We ran SevenNet-l3i5+D3(BJ) (machine-learned potential) on Al4As3Sb in Cm and found that its Hill shear modulus is 26.55 GPa, its Hill-averaged Young's modulus is 69.75 GPa, its Poisson's ratio ν_H in the Hill approximation is 0.314, its theoretical Vickers hardness (H_v, empirical model) is 4.009 GPa, its isotropic aggregate V_P is 5.034 km/s and its transverse wave speed c_T in a polycrystalline solid is 2.624 km/s.